Computed values

glassy AlBaHfLaOxNy (Al:Ba:Hf:La = 50:24:18:8, O:N = 78:22) by r²SCAN with HSE06's shift (remark: a learned potential made the glass) → calculated Tauc gap 4.03 eV, refractive index at 633 nm 1.923